Calculated properties

We ran r2SCAN on sodium hafnate [C2/c] and found that its shallow-donor binding energy in the hydrogenic effective-mass approximation is 64.64 meV, its hydrogenic donor radius is 9.3 Å and its static dielectric constant for point-charge screening is 12.0.
When Cl–Si(O)–Si–CH3 dimers at +1% strain is calculated with PBE, the E<sub>strain</sub> + E<sub>steric</sub> is 0.93 eV per dimer and the IP is 4.91 eV.
We ran LDA on AlInTeO<sub>6</sub> [P312] and found that its calculated bandgap energy is 2.06 eV.
We ran r2SCAN on Ir2O3 [R-3c] and found that its magnetic moment per atom is 0.00 μB/atom.